DFT results

1. monoclinic HfO2, B_Hf, spin-polarized, total moment 1 μB at charge state 0 and 0 μB at charge state -1: DD-r²SCAN (remark: it has rearranged away from the named sites; such values missed their lab check) ħω_eff, charge state q = 0, along the 0/-1 configuration coordinate 29 meV, relaxation energy in charge state -1, from the equilibrium geometry of charge state 0 1.52 eV, Huang–Rhys factor in charge state -1, starting from the geometry of charge state 0 41, ħω_eff, charge state q = -1, along the 0/-1 configuration coordinate 33 meV, PL FWHM (0 K, electron capture, initial charge 0) 0.60 eV
2. α-quartz SiO2, Ir_Si, spin-polarized, total moment 1 μB at charge state +2 and 0 μB at charge state +1: r2SCAN (remark: one charge would lose its carrier to a band; such values missed their lab check) ħω_eff, charge state q = +2, along the +2/+1 configuration coordinate 20 meV, relaxation energy in charge state +1, from the equilibrium geometry of charge state +2 1.03 eV, Huang–Rhys factor in charge state +1, starting from the geometry of charge state +2 30, ħω_eff, charge state q = +1, along the +2/+1 configuration coordinate 25 meV, PL FWHM (0 K, electron capture, initial charge +2) 0.54 eV
3. monoclinic ZrO2, Co_Zr, spin-polarized, total moment 5 μB at charge state +2 and 4 μB at charge state +1: HSE06 (remark: the same atoms are lower as another defect; the spin is unsure; such values missed their lab check) ħω_eff, charge state q = +2, along the +2/+1 configuration coordinate 34 meV, relaxation energy in charge state +1, from the equilibrium geometry of charge state +2 1.19 eV, Huang–Rhys factor in charge state +1, starting from the geometry of charge state +2 27, ħω_eff, charge state q = +1, along the +2/+1 configuration coordinate 38 meV, PL FWHM (0 K, electron capture, initial charge +2) 0.55 eV
4. InP, v_P, spin-polarized, total moment 1 μB at charge state +2 and 0 μB at charge state +1: r2SCAN (remark: one charge is never the lowest (negative U); one vibration describes it poorly; one charge would lose its carrier to a band; such values missed their lab check) ħω_eff, charge state q = +2, along the +2/+1 configuration coordinate 6 meV, Huang–Rhys factor in charge state +1, starting from the geometry of charge state +2 63, ħω_eff, charge state q = +1, along the +2/+1 configuration coordinate 9 meV, PL FWHM (0 K, electron capture, initial charge +2) 0.14 eV
5. InGaZnO4 (P2/m), v_Zn, ordered cations, spin moment of 0 μB in the 0 charge state and 1 μB in the -1 charge state, with the 0 state in a metastable geometry: HSE06 (remark: one charge is never the lowest (negative U); may be a broken-symmetry spin state; such values missed their lab check) ħω_eff, charge state q = 0, along the 0/-1 configuration coordinate 25 meV, relaxation energy in charge state -1, from the equilibrium geometry of charge state 0 0.97 eV, Huang–Rhys factor in charge state -1, starting from the geometry of charge state 0 28, ħω_eff, charge state q = -1, along the 0/-1 configuration coordinate 29 meV, PL FWHM (0 K, electron capture, initial charge 0) 0.39 eV
6. monoclinic Ga2O3, v_Ga, on Ga bonded to 4 O at 1.84 Å on average, magnetization 3 μB per cell at charge +2 and 2 μB per cell at charge +1: r2SCAN (remark: the same atoms are lower as another defect; the spin is unsure; one charge would lose its carrier to a band; one vibration describes it poorly; such values missed their lab check) ħω_eff, charge state q = +2, along the +2/+1 configuration coordinate 18 meV, Huang–Rhys factor in charge state +1, starting from the geometry of charge state +2 51, ħω_eff, charge state q = +1, along the +2/+1 configuration coordinate 27 meV, PL FWHM (0 K, electron capture, initial charge +2) 0.38 eV
7. β-Si3N4 (P63/m), Zn_Si, spin-polarized, total moment 1 μB at charge state +1 and 2 μB at charge state 0: DD-r²SCAN (remark: the spin is unsure; a lower electronic state was found; one vibration describes it poorly; such values missed their lab check) ħω_eff, charge state q = +1, along the +1/0 configuration coordinate 81 meV, Huang–Rhys factor in charge state 0, starting from the geometry of charge state +1 100, ħω_eff, charge state q = 0, along the +1/0 configuration coordinate 40 meV, PL FWHM (0 K, electron capture, initial charge +1) 0.99 eV
8. 4H-SiC, Be_Si, Si_h site, net magnetic moment 2 μB when the charge is 0 and 1 μB when it is -1: HISS (remark: the spin is unsure; such values missed their lab check) ħω_eff, charge state q = 0, along the 0/-1 configuration coordinate 52 meV, relaxation energy in charge state -1, from the equilibrium geometry of charge state 0 0.78 eV, Huang–Rhys factor in charge state -1, starting from the geometry of charge state 0 9.4, ħω_eff, charge state q = -1, along the 0/-1 configuration coordinate 79 meV